First-principles data

With HSE06, we obtain for ScNi6Si6 [P6/mmm] a bulk modulus of 185 GPa.

Calculations on Hf$_2$TaRh$_3$Zn$_6$ [Cmm2] with r2SCAN yield a bulk modulus of 140 GPa.